DFT results

bare monoclinic HfO2(001), surface Hf atom (bonded to 6 O, and to Cl of the adsorbate; 1.2 Å below the adsorbate-free surface's top heavy atom; one of 2 alike) beside reacted BCl3 (split into BCl2 (on Hf and O) and Cl (on Hf)), coverage 0.95 per nm² by HSE06 ΔSCF on r2SCAN+rVV10 geometries (remark: its lab check passed, but had no case like this; the surface is metastable, as it has a lower form; its calibration, in a metal, may not carry over; other products may be lower; less sure for a transition metal in a compound) -> Hf 4f7/2 XPS binding energy referred to the vacuum level of the surface before adsorption and calibrated to a single measured peak 22.19 eV
amorphous InGaZnO4 quenched at 3 K/ps, In atom (bonded to 5 O; to 6 O without the defect; 2.36 Å from the defect) at an O vacancy (charge 0; the missing O was bonded to 2 In and 1 Ga; nearest metals Ga at 1.6 Å, In at 1.8 Å, In at 2.4 Å, Ga at 3.3 Å and Zn at 3.4 Å) by DFT-r2SCAN (remark: such values missed their lab check, which had only other elements; a learned potential made the glass) -> C_Q (e²qQ/h) of ¹¹⁵In -336 MHz, asymmetry parameter of the nuclear quadrupole interaction 0.86
SiOCH model surface of methylated a-SiO2 (2.8 Si-CH3/nm², 1.4 OH/nm²), reaction RuCpEt(CO)2 → Ru(C5H5)Et(CO)* + CO (RuCpEt(CO)2 = dicarbonyl(cyclopentadienyl)(ethyl)ruthenium) at a full inhibitor layer of acetic acid (bound by AcOH + OH* → C2H3O2* + H2O; 0.7 per nm²), 1.45 nm² supercell by HSE06-D3(BJ)//r2SCAN+rVV10 (remark: not checked against measurements; from a constrained structure, not a true saddle; one patch of a glass that a learned potential made; the slab may have a lower form) -> ΔETS (vs. separated reactants) 1.69 eV, Ea from the adsorbed state 2.35 eV, ΔETS, inhibited minus uninhibited surface, each at its best site 0.28 eV
Ru(0001) (clean surface), dicarbonyl(cyclopentadienyl)cobalt adsorbed on a full inhibitor layer of bis(dimethylamino)dimethylsilane (bound by SiMe2(NMe2)2 → SiC6H17N2* + ½ H2; 1.9 per nm²), less one molecule per cell,, 1.57 nm² supercell by optB88-vdW//r2SCAN+rVV10 (remark: not checked against measurements) -> non-dissociative adsorption energy (negative if bound) -2.90 eV
dimerized Si(100) (2×1) precovered with one H per dimer atom and loaded with an additional 2.5 HCl per nm², recoil ejection of SiHCl2 from the surface, 4.356 eV center-of-mass recoil of SiHCl2 along the outward normal, with its Si atom 1.08 Å below the highest atom and 1 Si-Si bond to the substrate, cell area 1.18 nm², T = 0 K, one trajectory by r2SCAN molecular dynamics -> peak restoring force F_max on SiHCl2 2.05 eV/Å, increase in SiHCl2 height at maximum force F_max 0.850 Å, SiHCl2 exit angle relative to the normal as it clears the surface 55 degrees, tangential translational energy of the SiHCl2 fragment as it breaks free of the surface 0.22 eV, kinetic energy of the SiHCl2 group about its centre of mass as it comes free 0.09 eV, slab kinetic energy as SiHCl2 clears the surface 0.59 eV
MoO2(acac) adsorbed on Mo(111), acac: acetylacetonate by rev-vdW-DF2 (remark: this method missed its lab check) -> energy of formation from Mo(s), CH4(g), H2O(g) and H2(g) -0.26 eV
non-crystalline Si3N4 with 4.3 surface NH2 and 4.3 surface NH per square nanometer, reaction [C5H7O2]* + Ru(chd)(CO)3 → [C5H7O2]Ru(chd)(CO)2* + CO (Ru(chd)(CO)3 = tricarbonyl(1,3-cyclohexadiene)ruthenium) at a full inhibitor layer of acetylacetone (enol) (bound by Hacac + NH2* → C5H7O2* + NH3; 3.4 per nm²), less one molecule per cell,, A = 1.16 nm², P = 10 Pa by transition-state theory on rev-vdW-DF2//r2SCAN+rVV10 (remark: not checked against measurements; a lower path may exist; from a constrained structure, not a true saddle; its edge-sharing tetrahedra may be unusually reactive; one patch of a glass that a learned potential made; the separated products may be too high; the slab has a lower form; with estimated vibrations) -> log10 of the net turnover frequency in s⁻¹ at 150 °C, neglecting competing reactions -15.7, log10 of the net turnover frequency in s⁻¹ at 250 °C, neglecting competing reactions -12.9, log10 of the net turnover frequency in s⁻¹ at 350 °C, neglecting competing reactions -10.9